molybdenum substituted for silicon at the (101) twin boundary in MnP-structured NiSi, 0.99 solute atoms per nm²; RPBE (remark: not checked against measurements; a lower structure may exist); lowest segregation energy relative to the same kind of site in bulk NiSi (negative if bound) -1.10 eV